First-principles data

When a tetragonal Al₃Co₂Pd(110) slab in P4/mmm (5.9 Å slab) is calculated with HSE12s (remark: doubtful), the work function is 4.68 eV. We ran DFT (LDA) on a (0001) film of Pt2Cu (about 13 Å thick) and found that its work function is 6.03 eV. We ran DFT-PBEsol on a (010) slab of Co₂LaZn₅ (roughly 7 angstroms thick, using the ordered phase's crystallographic axes) and found that its work function is 4.09 eV. When a tetragonal Ga₃IrLa(100) slab in I4mm (6.4 Å slab) is calculated with DFT-PBEsol, the work function is 3.97 eV. We ran DFT-PBEsol on a (110) slab of Ru₃Sc₄Si (~9 Å thick, indexed on the ordered crystal's axes, outermost Ru replaced by Ni) and found that its work function is 3.92 eV. We ran WC on a hexagonal Pt₂Sc₃Sn₃(101̄0) slab in P6̄2m (12.8 Å slab) and found that its work function is 3.87 eV. We ran optB86b-vdW on the (111) surface of L12 Fe3Ni in Pm-3m (6.0 Å film) and found that its work function is 5.13 eV. When a monoclinic CuPt₄Sn(100) slab in C2/m (4.4 Å slab) is calculated with DFT-PBEsol, the work function is 5.14 eV. When an orthorhombic GePtSc(001) slab in Pnma (3.7 Å slab) is calculated with DFT-PBEsol, the work function is 3.27 eV. We ran DFT-r2SCAN on a tetragonal LaMnP₂Ru(100) slab in I4̄m2 (6.0 Å slab) (remark: doubtful) and found that its work function is 3.63 eV. When a hexagonal In₂Mg(101̄0) slab in P6̄2m (14.5 Å slab) is calculated with DFT (LDA), the work function is 3.68 eV. When a (101̄0) slab of B₆MgSc₂ (film thickness ca. 14 Å, Miller–Bravais indices {11-20} in the underlying hexagonal lattice) is calculated with vdW-DF2, the work function is 3.99 eV. When a cubic iron(111) slab in Fm3̄m (7.9 Å slab) is calculated with DFT-r2SCAN (remark: doubtful), the work function is 4.78 eV. In the lab, Fe (bcc, Im-3m) shows a work function of 4.81 eV (single crystal, (111) face, photoemission). We ran HSEsol+SOC on an orthorhombic IrLa₃(100) slab in Pnma (11.0 Å slab) and found that its work function is 2.91 eV. When a monoclinic Cu₃Pd₂Y₂(100) slab in C2/m (4.4 Å slab) is calculated with SG4, the work function is 3.14 eV. We ran DFT-HSE06 on a hexagonal GaLa₆Sn₂(101̄0) slab in P6̄2m (21.2 Å slab) and found that its work function is 2.56 eV.